First-principles data

Q: What does ωB97X-D3(BJ) give for the gas-phase ligand exchange Ta((CH3)3CN)(N(CH3)2)3 + SiH(CH3)3 → TaH((CH3)3CN)(N(CH3)2)2 + Si(CH3)3(N(CH3)2)?
A: The Ta-N distance (reacting bond in the first reactant) is 2.00 Å, the Ta-N Mayer bond order (reacting bond in the first reactant) is 1.06, the Hirshfeld charge on the Ta in the first reactant is 0.67 e, the Si-H distance (reacting bond in the second reactant) is 1.49 Å, the Si-H Mayer bond order (reacting bond in the second reactant) is 0.94 and the Hirshfeld charge on the Si in the second reactant is 0.36 e.